First-principles data

We ran PBEsol on Li₄TaBiNb₂O₁₂ (space group R3) (+1.5% uniaxial strain along [0001]) and found that its electron band mass is 2.34 m_e.
We ran PBEsol on Al2BiSe4 (space group P4/nnc) and found that its electron band mass is 0.40 m_e.
We ran WC on Cs₂TaNbO₆ (space group Pmm2) (remark: doubtful) and found that its electron band mass is 0.49 m_e.
When CaPbTe₂ (space group P4/mmm) is calculated with GLLB-SC, the electron band mass is 0.16 m_e.